Simulation summary

[HSE] Al2Si2O5(OH)4 [Cc]: calculated direct band gap = 7.24 eV
[HSE06 with spin-orbit coupling where it matters, averaged at 300 K, over all directions] Ag3SnP7 [P21/m]: direction-averaged hole mass from HSE06 = 0.65 m_0
[r2SCAN+rVV10] luzonite-type InGa3As4, (210)-oriented surface: surface energy σ = 1.0 J/m2
[the study of doping limits (r2SCAN, against HSE06's band edges)] KNaPrNbO5 [P4/nmm]: n-type doping limit below the CBM = -0.03 eV, lowest Fermi level attainable by p-type doping, referenced to the VBM = 1.13 eV
[r²SCAN] BaYAgSe3 [Cmcm]: total magnetic moment per atom = 0.0 μB/atom
[r²SCAN] Sr2MgAg2 [C2/c]: bulk modulus = 33 GPa
[r²SCAN] KMg2Au3 [Cmcm], (110) surface: surface energy σ = 0.6 J/m2
[r²SCAN] α-quartz-type GaAsO4 [P3121], (01-12) surface: VBM depth below vacuum = 8.2 eV
[r²SCAN] Ca6AuIn2 [P42/mnm]: E_f = -0.5 eV/atom
[GGA-PBEsol] Hf5NbN6 [C2/m], (10-1) surface: surface energy σ = 1.6 J/m2
[r2SCAN+D4] As2Te2Se [R-3m]: E_exf = 17.5 meV Å⁻², exfoliation energy without dispersion correction = 5.78 meV Å⁻²
[HSE] PrAsO4 [I41/a] (remark: without spin-orbit coupling): minimum direct CB1–CB2 splitting near the CBM (HSE06, up to 5 eV) = 0.91 eV
[HSE] Li2TaNbO6 [R3]: calculated direct band gap = 5.16 eV, calculated band-gap energy (incl. SOC) = 5.05 eV
[r²SCAN] Y6Bi17HfO36 [P1] (remark: the magnetic order is undecided): largest atomic magnetic moment = 0.05 μ_B, Js = 0.01 T
[r²SCAN] TiCuGa2 [P4/mmm], (111) surface: surface energy σ = 1.7 J/m2
[r²SCAN] SrNi4Sn2 [I4/mcm]: bulk modulus = 111 GPa